Q: What does r²SCAN give for NbNF (space group Imma)?
A: The ρ is 5.03 g/cc, the energy relative to competing phases is 314 meV atom⁻¹, the cohesive energy is 5.81 eV atom⁻¹ and the D(EF) is 0.16 per eV per atom.